DFT results

LDA on r2SCAN+rVV10 geometries run on TaC/GaN/TaC stack in short circuit ((0001)-oriented wurtzite film, Ta-terminated (111) electrodes), 8 cation planes thick, rock-salt TaC strained to fit the film, single domain (remark: the same calculation in HSE06 missed its lab check; an interface reacted; a band edge is near the Fermi level in r2SCAN+rVV10, so carriers may spill into the film; in GaN, electron barriers came out too high and hole barriers too low) finished: Schottky barrier for electrons ΦBn (P away from the contact) = 0.39 eV, n-type SBH (polarization into the interface) = -0.02 eV, φBp at the interface where P points from the electrode into the film = 1.59 eV, EF − EV at the interface that the polarisation points towards = 1.99 eV
r2SCAN meta-GGA run on Al-doped, O-deficient Pca2_1 HfO2 with Al on 6.25% of cation sites and O vacancies on 1.56% (charge-compensating) plus 1.56% (uncompensated) of the O sites, stress-free, one quasi-random Hf30Al2O62 cell, uniform polarization reversal with oxygen crossing the cation planes, through Pbcm (remark: the same calculation in r2SCAN+rVV10 missed its lab check; real films switch at far lower fields) finished: intrinsic Ec from the steepest slope of the path (forward) = 18.7 MV/cm, intrinsic coercive field from the maximum slope of the switching path, backward = 16.6 MV/cm
r2SCAN-D4/SMD//B3LYP-D4 with no outer waters run on the aqueous equilibrium [TiO(C2O4)(OH)2]²⁻ + C2H2O4 ⇌ [Ti(C2O4)2(OH)2]²⁻ + H2O, ligand, in any protonation state: oxalate (remark: not checked against measurements, and ωB97M-V/SMD's mean absolute error on binding constants is 8.1 log units) finished: decadic logarithm of Keq at 25 °C = 18.8
PBE0-D3(BJ)//ωB97X-D3(BJ) run on gas-phase dissociation Sn(SMe)4 → Sn(SMe)3 + SMe (remark: not checked against measurements) finished: bond dissociation energy (BDE) at 0 K = 2.72 eV
r2SCAN+rVV10 run on a free-standing (101) film of 6 cation layers cut from tetragonal (P42/nmc) HfO2, indexed on a 3.6 × 3.6 × 5.2 Å cell, bare, doped with 1 Si for Hf per 45 Å² cell, dopants in the middle layers (remark: not checked against measurements) finished: energy to dissolve Si, consuming low cristobalite and producing monoclinic HfO2 = 0.805 eV per Si, magnitude of the dopant-induced change in the vacuum potential step across the slab = 0.11 eV
DFT (PBEsol) run on monoclinic HfO2 in P21/c, #14, interstitial Fe diffusion, path: the lowest for long-range travel within one plane, charge 0 (remark: the supercell may bias an open shell's anisotropy; not checked against measurements) finished: slope of migration energy vs. tensile biaxial strain in the (001) plane = -147 meV/%, slope of the hopping barrier versus tensile strain for uniaxial loading along [100] = -20 meV/%
rev-vdW-DF2 run on hydrogen adatom on CH2CHCH2-precovered molybdenum (110) (2.7 × 10¹⁴ CH2CHCH2 per cm²), 1.12 nm² cell finished: Bader net charge Q_ads = -0.47 e, work function change upon adsorption, ΔΦ = -0.01 eV, highest-frequency harmonic mode of the adsorbate = 1120 1/cm
harmonic transition-state theory on rev-vdW-DF2 run on the reaction CHC(O)CHCC(C)CC* → CCC(C)CCHC(C)O* + H* on Ru(10-11) (remark: this method missed its lab check on barriers) finished: log10 of the forward rate coefficient in s⁻¹ at 200 °C = 8.8, log10 of the forward rate coefficient in s⁻¹ at 300 °C = 9.8, log10 of the forward rate coefficient in s⁻¹ at 400 °C = 10.5, log₁₀(k_−1/s⁻¹), reverse step, per site with θ = 1 for each reacting adsorbate, T = 300 °C = 6.1